Calculated properties

When a (11-20)-oriented surface of V2MnCoSb2 (R3m) (6.2 Å thick film) is calculated with r²SCAN (remark: doubtful: it includes the strain energy of another functional's geometry), the γ_surf is 2.0 J m⁻².
We ran PBEsol on the (100) surface of BeZnSnGeP4 (I-4) (10.8 Å film) and found that its conduction band minimum below the vacuum level is 4.8 eV.
We ran WC on the (10-11) surface of Ba2P (R-3m) (3.9 Å film) and found that its calculated bandgap is 0.0 eV.
When a neutral tin vacancy (VSn) (site 3 of 3) in CuSnO2 (Pm) (24 atoms per supercell) is calculated with SCAN, the DOS within ~0.4 eV of EF is 0.401 states/eV per atom.